BeZn4S3Te2 (R3m) (+2% biaxial strain in the (10-10) plane, other dimensions held) was studied in HSE06, where its theoretical Eg equals 1.21 eV.

Within PET-MAD-S 1.6 (machine-learned potential), Cu2CdGeSSe3 (Cm) (at 2 GPa) is found to have a mean atomic volume of 21.6 Å^3/atom.

Within mBJ, tetragonal CdZn2S3 (I-4m2, #119) (+3% (001) biaxial strain) is found to have a theoretical Eg of 3.11 eV.

Within PBEsol, orthorhombic Zr5Cr (Cmmm, #65) (remark: doubtful: it relaxed to a cell whose proportions differ from the given one's by over 8%) is found to have a mean atomic volume of 20.4 Å^3/atom.

Y3InZn2 (P4/mmm) was studied in r2SCAN, where its cell length a equals 3.578 angstrom, its c equals 11.20 angstrom, its crystallographic density Dx equals 5.933 g/cm3, its ⟨dNN⟩ equals 3.111 angstrom and its mean separation ⟨d⟩ between indium and its 8 closest neighbors equals 3.270 angstrom.

Within PBEsol, HgInPTe (R3m) is found to have a mean atomic volume of 29.5 Å^3/atom.

triclinic CuHg2InTeS3 (P1, #1) (using the CuHg2GaTeS3 cell parameters) was studied in r2SCAN, where its ⟨dNN⟩ equals 2.377 angstrom and its In-site bond length averaged over the 4 nearest neighbours equals 2.532 angstrom.

Within HSE06, trigonal SrGeSO6 (P312, #149) (remark: doubtful: it includes the strain energy of another functional's geometry) is found to have a formation energy of -1.71 eV per atom.